At the HSE06 level, RaSiCl6 in R-3 shows an energy of formation of -1.7 eV/atom.
At the r2SCAN level, MnPd2Pt9 in P4/mmm shows an energy of formation of -0.2 eV/atom.
At the r2SCAN level, Ca2Al3GaTe8 in C2 shows an energy of formation of -0.9 eV/atom.
According to r2SCAN, Sc4SbTe2Se in I4/mmm has an energy of formation of -1.4 eV/atom.
According to HSE06, AgSc4AlSe8 in P-42m (remark: doubtful: it includes the strain energy of another functional's geometry) has an energy of formation of -1.4 eV/atom.
According to mBEEF, CaCu in Pm-3m has an energy of formation of 0.0 eV/atom.
At the r2SCAN level, RbMg3CdP3 in Pmm2 shows an energy of formation of -0.7 eV/atom.
According to LDA, HfPt2SSe5 in P3m1 (remark: doubtful: it includes the strain energy of another functional's geometry) has an energy of formation of -0.7 eV/atom.